crystal & case & functional & remark & result \\
\hline
CHCH2CO on Ir(100) & - & r2SCAN+rVV10//rev-vdW-DF2 & the same calculation in rev-vdW-DF2 missed its lab check & energy of formation from CH4(g), H2O(g) and H2(g) 2.73 eV \\
interstitial Zn atom in the vicinity of the a-Al2O3/a-InGa3Zn2O8 interface & 4.7 Å into the amorphous InGa3Zn2O8 from interface 2, bonded to 5 O at charge +2, Fermi level at the VBM of amorphous InGa3Zn2O8, against hcp Zn & HSE & one site in one model; includes a wider rearrangement of the stack; the defect moves or rebonds away from this site; not converged with the cell's size; a hybrid's energy for a metal is a doubtful reference; not checked against measurements & defect formation energy E_f for q = +2 -5.63 eV \\
single oxygen vacancy near the interface between (100)-oriented orthorhombic HfO2 and the amorphous Al2O3 beneath it & 5.9 Å into the orthorhombic HfO2 from interface 1, at a site bonded to 3 Hf, Fermi level at the VBM of orthorhombic HfO2, against O2 molecules & HSE & one site in one model; not checked against measurements & defect formation energy E_f for q = +1 2.34 eV; defect formation energy E_f for q = 0 6.49 eV; defect formation energy E_f for q = -1 11.79 eV; defect formation energy E_f for q = -2 16.93 eV \\
interstitial Si near the interface of HfO2/SiO2 on Si(001) & 2.5 Å into the amorphous HfO2 from interface 2, the first interface of SiO2 with HfO2, bonded to 1 Hf + 3 O at charge +2, bonded to 1 Hf + 3 O at charge 0, Fermi level at the VBM of Si, against Si & HSE & one site in one model; not converged with the cell's size; not checked against measurements & defect formation energy E_f for q = 0 2.19 eV \\
interstitial N2 molecule in 5:1:6 amorphous In-Ga-Zn oxide (ratio In:Ga:Zn) & at a void-edge site hosting molecular N2 at q = 0, neither N coordinated to a metal, EF = EC, N2 gas reference & HISS & a learned potential made the glass; not checked against measurements; without dispersion; one site in one model; includes a lasting rearrangement of the glass & E^f (q = 0) 1.12 eV \\
V_As near the interface of coherently strained In0.5Al0.5As on In0.5Ga0.5As(001) & 9.5 Å into the In0.5Ga0.5As from interface 2, at a site bonded to 2 Ga + 2 In, Fermi level at the VBM of In0.5Ga0.5As, against grey As & HSE & one site in one model; the defect moves or rebonds away from this site; not converged with the cell's size; not checked against measurements & defect formation energy E_f for q = -3 5.67 eV \\
RhCl2 adsorbed on Al/Rh-terminated RhAl(110) precovered with 5.9 AlCl per nm² & 1.01 nm² cell & RPBE//rev-vdW-DF2 & the same calculation in rev-vdW-DF2 missed its lab check on clean surfaces; the layer rearranges into a higher form than its reference, and a lower one may exist; an adsorbed state may be short-lived & E_form (ref. Rh(s), HCl(g), H2(g)) 1.33 eV; adsorption energy relative to that on the clean surface (positive = destabilized) 2.29 eV \\
As vacancy near the As-terminated GaAs(001)/Al2O3 interface & 0.7 Å into the GaAs from interface 1, the upper As-terminated (001) face of GaAs against Al2O3, at a site bonded to 2 Al + 2 Ga, Fermi level at the VBM of GaAs, against grey As & HSE & one site in one model; includes a wider rearrangement of the stack; the defect moves or rebonds away from this site; not checked against measurements & defect formation energy E_f for q = -1 3.33 eV \\
interstitial C atom in the vicinity of the a-SiO2/a-InGaZnO4 interface & 1.4 Å into the amorphous InGaZnO4 from interface 2, bonded to 1 Ga + 2 O at charge +2, bonded to 2 O + 1 Zn at charge 0, Fermi level at the VBM of amorphous InGaZnO4, against graphite & HISS & one site in one model; not converged with the cell's size; not checked against measurements & defect formation energy E_f for q = +2 -3.66 eV \\
CH3CHOH adsorbed on PF3-precovered Mo(110) with 3.6 PF3 per nm² & cell cross-section 1.12 nm^2 & optB88-vdW//rev-vdW-DF2 & the same calculation in rev-vdW-DF2 missed its lab check on clean surfaces & energy of formation from CH4(g), H2O(g) and H2(g) 0.75 eV; adsorption energy relative to that on the clean surface (positive = destabilized) -0.22 eV \\
atomic N adsorbed on Rh(111) precovered with 1.9 (Cp) per nm² & 1.57 nm² cell & rev-vdW-DF2 & this method missed its lab check on clean surfaces & formation energy relative to NH3(g) and H2(g) 0.37 eV \\
N vacancy near the interface of SiO2 on the polar faces of Al0.25Ga0.75N & 3.9 Å into the Al0.25Ga0.75N from interface 1, the metal face, (0001), of Al0.25Ga0.75N against SiO2, at a site bonded to 2 Al + 2 Ga, Fermi level at the VBM of Al0.25Ga0.75N, against N2 molecules & HISS & one site in one model; includes a wider rearrangement of the stack; not checked against measurements & defect formation energy E_f for q = +2 0.55 eV; defect formation energy E_f for q = +1 1.52 eV; defect formation energy E_f for q = 0 5.30 eV \\
Ni(PF3)2/NiAl(100) (Al-terminated) & - & r2SCAN+rVV10//rev-vdW-DF2 & the same calculation in rev-vdW-DF2 missed its lab check & reaction energy to form it from solid nickel and gaseous HF, PH3 and H2 -6.57 eV \\
nitrogen vacancy near the interface of (1-100)-oriented GaN with SiO2 & 3.3 Å into the GaN from interface 1, at a site bonded to 4 Ga, Fermi level at the VBM of GaN, against N2 molecules & HISS & one site in one model; not checked against measurements & defect formation energy E_f for q = +3 -1.42 eV; defect formation energy E_f for q = +2 -0.44 eV; defect formation energy E_f for q = +1 0.49 eV; defect formation energy E_f for q = 0 4.00 eV; defect formation energy E_f for q = -1 7.46 eV \\
interstitial O near the orthorhombic Hf0.5Zr0.5O2(100)/amorphous SiO2 interface & 0.4 Å into the orthorhombic Hf0.5Zr0.5O2 from interface 1, bonded to 1 Hf + 2 O at charge +2, bonded to 1 Hf + 1 Si + 1 Zr at charge -2, Fermi level at the VBM of orthorhombic Hf0.5Zr0.5O2, against O2 molecules & r²SCAN & one site in one model; its depth differs with its charge; not checked against measurements & defect formation energy E_f for q = +1 0.52 eV \\
single oxygen vacancy near the interface between (100)-oriented orthorhombic HfO2 and the amorphous SiO2 beneath it & 5.7 Å into the amorphous SiO2 from interface 1, at a site bonded to 2 Si, Fermi level at the VBM of orthorhombic HfO2, against O2 molecules & r²SCAN & one site in one model; not checked against measurements & defect formation energy E_f for q = 0 5.61 eV \\